Simulation summary

When BaSrH3Br [P3m1] is calculated with r²SCAN shifted to the HSE06 gap, the long-wavelength limit of the optical refractive index n∞ is 1.97, the high-frequency dielectric constant ε∞ is 3.89, the refractive index at 589 nm is 2.05, the optical anisotropy Δn in the long-wavelength limit is 0.055, the birefringence value (Δn) at λ = 589 nm is 0.077 and the Abbe number is 16.

When K2NpPuBr8 [P-1] is calculated with r²SCAN+rVV10 shifted to the HSE06 gap, the long-wavelength limit of the optical refractive index n∞ is 1.73, the high-frequency dielectric constant ε∞ is 3.00, the refractive index at 589 nm is 1.77, the optical anisotropy Δn in the long-wavelength limit is 0.090, the birefringence value (Δn) at λ = 589 nm is 0.111 and the lowest photon energy with direct absorption coefficient α_dir ≥ 1 μm⁻¹ is 2.84 eV.

We ran r²SCAN+rVV10 shifted to the HSE06 gap on Cs3CePu2Te6 [C2/m] and found that its long-wavelength limit of the optical refractive index n∞ is 2.32, its high-frequency dielectric constant ε∞ is 5.39, its refractive index at 589 nm is 2.50, its optical anisotropy Δn in the long-wavelength limit is 0.174, its birefringence value (Δn) at λ = 589 nm is 0.269 and its lowest photon energy with direct absorption coefficient α_dir ≥ 1 μm⁻¹ is 2.34 eV.

We ran r²SCAN+rVV10 shifted to the HSE06 gap on AsF5 [I4/m] and found that its long-wavelength limit of the optical refractive index n∞ is 1.47, its high-frequency dielectric constant ε∞ is 2.16, its refractive index at 589 nm is 1.48, its optical anisotropy Δn in the long-wavelength limit is 0.013, its birefringence value (Δn) at λ = 589 nm is 0.013 and its Abbe number is 81.

When Cs2Cd2Se2S [C2/m] is calculated with r²SCAN+rVV10 shifted to the HSE06 gap, the long-wavelength limit of the optical refractive index n∞ is 2.19, the high-frequency dielectric constant ε∞ is 4.81, the refractive index at 589 nm is 2.35, the optical anisotropy Δn in the long-wavelength limit is 0.067, the birefringence value (Δn) at λ = 589 nm is 0.117 and the lowest photon energy with direct absorption coefficient α_dir ≥ 1 μm⁻¹ is 2.49 eV.

When Li2CaZrCl8 [P-1] is calculated with r²SCAN+rVV10 shifted to the HSE06 gap, the long-wavelength limit of the optical refractive index n∞ is 1.76, the high-frequency dielectric constant ε∞ is 3.11, the refractive index at 589 nm is 1.80, the optical anisotropy Δn in the long-wavelength limit is 0.057, the birefringence value (Δn) at λ = 589 nm is 0.067 and the Abbe number is 29.

We ran r²SCAN shifted to the HSE06 gap on TlCrO4 [Pnma] and found that its long-wavelength limit of the optical refractive index n∞ is 2.23, its high-frequency dielectric constant ε∞ is 4.99, its refractive index at 589 nm is 2.37, its optical anisotropy Δn in the long-wavelength limit is 0.047, its birefringence value (Δn) at λ = 589 nm is 0.063 and its Abbe number is 11.

When Sr3Pb(CO3)4 [R32] is calculated with r²SCAN shifted to the HSE06 gap + SOC, the long-wavelength limit of the optical refractive index n∞ is 1.68, the high-frequency dielectric constant ε∞ is 2.83, the refractive index at 589 nm is 1.71, the optical anisotropy Δn in the long-wavelength limit is 0.155, the birefringence value (Δn) at λ = 589 nm is 0.166 and the Abbe number is 37.

When K2CoAgH6 [P-3m1] is calculated with r²SCAN shifted to the HSE06 gap, the long-wavelength limit of the optical refractive index n∞ is 1.87, the high-frequency dielectric constant ε∞ is 3.51, the refractive index at 589 nm is 1.95, the optical anisotropy Δn in the long-wavelength limit is 0.305, the birefringence value (Δn) at λ = 589 nm is 0.390 and the Abbe number is 15.

When MnTi(PO4)2 [P2_1/m] is calculated with r²SCAN+U shifted to the HSE06 gap, the long-wavelength limit of the optical refractive index n∞ is 1.84, the high-frequency dielectric constant ε∞ is 3.40, the refractive index at 589 nm is 1.91, the optical anisotropy Δn in the long-wavelength limit is 0.051, the birefringence value (Δn) at λ = 589 nm is 0.051 and the Abbe number is 13.

We ran r²SCAN+rVV10 shifted to the HSE06 gap on C13H10N2O [P2_1] and found that its long-wavelength limit of the optical refractive index n∞ is 1.94, its high-frequency dielectric constant ε∞ is 3.78, its refractive index at 589 nm is 2.05, its optical anisotropy Δn in the long-wavelength limit is 0.647, its birefringence value (Δn) at λ = 589 nm is 0.790 and its Abbe number is 11.

We ran r²SCAN+rVV10 shifted to the HSE06 gap on Cs4Ca3InBr12 [Im-3m] and found that its long-wavelength limit of the optical refractive index n∞ is 1.92, its high-frequency dielectric constant ε∞ is 3.68, its refractive index at 589 nm is 1.83, its lowest photon energy with direct absorption coefficient α_dir ≥ 1 μm⁻¹ is 0.97 eV, its computed excess of the optical onset over the energy gap is 0.20 eV and its lowest photon energy with direct absorption coefficient α_dir ≥ 10 μm⁻¹ is 0.97 eV.